1. HfSbTe [C2/m]: DFT-HSE06 net spin moment 0.00 μ_B/atom
2. CrPb2F7 [P21/c]: r2SCAN+U (remark: the magnetic order is undecided) net spin moment 0.30 μ_B/atom